{"compound": "CoSi2(111) without adsorbates, its outer trilayer consisting of one Co plane between two Si planes", "system": "surface Si atom (bonded to H, 3 Co and 3 Si, and to Si of the adsorbate; 0.1 Å below the adsorbate-free surface's top heavy atom) beside reacted SiHCl3 (split into Cl2Si (on Co and Si), H (on Si) and Cl (on Co and Si)), at a coverage of 0.91/nm²", "method": "r2SCAN+rVV10", "remark": "other products may be lower", "Si–H bond length [Å]": 1.61, "min. Si-Co bond distance [Å]": 2.23, "d_max(Si–Co) [Å]": 2.30, "d_min(Si–Si) [Å]": 2.53, "longest Si-Si bond distance [Å]": 2.61, "Si–Si(adsorbate) bond length [Å]": 2.46}
{"compound": "bare W(110) surface", "system": "Si atom (in SiH; bonded to H, and to 3 W of the surface) of reacted SiH4 (split into SiH3 (on W) and H (on W)), at a coverage of 0.88/nm²", "method": "r2SCAN+rVV10", "remark": "other products may be lower", "Si–H bond length [Å]": 1.48, "smallest r(Si–W) to a substrate atom [Å]": 2.47, "maximum bond length r_max(Si–W_surf) [Å]": 2.68, "perpendicular height above the outermost heavy atom of the adsorbate-free substrate [Å]": 1.9}
{"compound": "clean (100) surface of silicon with p(2×2) ordering of buckled dimers", "system": "Si atom (in C4H13N2Si; bonded to H and 2 N, and to Si of the surface) of reacted SiH(NMe2)3 (split into C4H13N2Si (on Si) and C2H6N (on Si)), at a coverage of 0.85/nm²", "method": "r2SCAN+rVV10", "remark": "other products may be lower", "Si–H bond length [Å]": 1.48, "min. Si-N bond distance [Å]": 1.70, "d_max(Si–N) [Å]": 1.95, "Si–Si bond distance to the substrate surface [Å]": 2.36, "perpendicular height above the outermost heavy atom of the adsorbate-free substrate [Å]": 1.7}
{"compound": "α-cristobalite SiO2(101) with 4.9 single silanols per nm²", "system": "Si atom (in C4H12N2Si; bonded to H and 2 N, and to O of the surface) of the adsorbed product of the step O-SiH(NMe2)2* + H → O-SiH(NMe2)(NMeCH2)* + H2 (earlier: SiH(NMe2)3 binds at O-H and loses NMe2 as HNMe2), coverage 0.61 per nm²", "method": "r2SCAN+rVV10", "remark": "the product may have lower forms", "Si–H bond length [Å]": 1.48, "min. Si-N bond distance [Å]": 1.69, "d_max(Si–N) [Å]": 1.74, "Si(adsorbate)-O(surface) bond distance [Å]": 1.64, "perpendicular height above the outermost heavy atom of the adsorbate-free substrate [Å]": 1.6}
{"compound": "ZB gallium arsenide", "system": "Si atom occupying a Ga lattice site complexed with a H interstitial defect, C3v-symmetric defect, net charge 0", "method": "RPBE at r2SCAN's lattice", "defect bond length d_Si-H from a single-k-point calculation in the 64-site supercell [Å]": 1.534}
{"compound": "bare α-Al2O3(0001)", "system": "Si atom (in Cl2HSi; bonded to H and 2 Cl, and to O of the surface) of reacted SiHCl3 (split into Cl2HSi (on Al and O) and Cl (on Al)), coverage 0.73 per nm²", "method": "r2SCAN+rVV10", "remark": "other products may be lower", "Si–H bond length [Å]": 1.46, "min. Si-Cl bond distance [Å]": 2.14, "d_max(Si–Cl) [Å]": 2.15, "Si(adsorbate)-O(surface) bond distance [Å]": 1.58, "perpendicular height above the outermost heavy atom of the adsorbate-free substrate [Å]": 2.3}
{"compound": "bare Mo(110) surface", "system": "Si atom (bonded to H, and to 3 Mo of the surface) of intact adsorbed Si2H6, at a coverage of 0.89/nm²", "method": "r2SCAN+rVV10", "remark": "partly dissociated, with a bond stretched by over 18%; at best metastable, as a reacted form is lower", "Si–H bond length [Å]": 1.48, "smallest r(Si–Mo) to a substrate atom [Å]": 2.48, "maximum bond length r_max(Si–Mo_surf) [Å]": 2.56, "perpendicular height above the outermost heavy atom of the adsorbate-free substrate [Å]": 1.9}
{"compound": "gaseous trisilane (Si3H8)", "system": "Si atom (bonded to 3 H and Si; one of 2 alike), molecule in isolation", "method": "r2SCAN+rVV10", "Si–H bond length [Å]": 1.48, "bond distance R(Si–Si) [Å]": 2.34}
{"compound": "Ru(0001), with a quarter layer of O in hcp hollows (2×2)", "system": "Si atom (in ClHSi; bonded to H and Cl, and to O and 2 Ru of the surface) of reacted SiH3Cl (split into ClHSi (on O and Ru) and 2 × H (on Ru)), coverage 0.99 per nm²", "method": "r2SCAN+rVV10", "remark": "other products may be lower", "Si–H bond length [Å]": 1.48, "Si–Cl bond length [Å]": 2.18, "Si(adsorbate)-O(surface) bond distance [Å]": 1.62, "smallest r(Si–Ru) to a substrate atom [Å]": 2.38, "maximum bond length r_max(Si–Ru_surf) [Å]": 2.96, "perpendicular height above the outermost heavy atom of the adsorbate-free substrate [Å]": 1.0}
{"compound": "amorphous Si3N4 with 4.3 NH2 and 4.3 NH per nm²", "system": "Si atom (bonded to 2 H and I, and to N of the surface) of intact adsorbed SiH2I2, coverage 0.86 per nm²", "method": "r2SCAN+rVV10", "remark": "one small patch, and a learned potential made the glass; the surface is metastable, as it has a lower form; partly dissociated, with a bond stretched by over 18%", "Si–H bond length [Å]": 1.47, "Si–I bond length [Å]": 2.45, "Si(adsorbate)-N(surface) bond distance [Å]": 1.88, "perpendicular height above the outermost heavy atom of the adsorbate-free substrate [Å]": 0.4}
{"compound": "Si0.5Ge0.5(100)-(2×1), with one H on each dimer atom", "system": "surface Si atom (bonded to H and Ge, and to 2 O of the adsorbate; 0.9 Å above the adsorbate-free surface's top heavy atom) beside reacted RuO4 (split into O3Ru (on Ge and Si) and O (on Si)), coverage 0.82 per nm²", "method": "r2SCAN+rVV10", "remark": "one random arrangement of the alloy; other products may be lower", "Si–H bond length [Å]": 1.49, "Si–Ge bond length [Å]": 2.37, "distance from Si to the nearest O atom of the adsorbate [Å]": 1.62, "d_max(Si–O) to the adsorbate [Å]": 1.65}